Crystal, Space group, Theory, DOS at E_F [per eV per atom]
Sc₄Pt₅, P6₃/mcm, r²SCAN, 0.45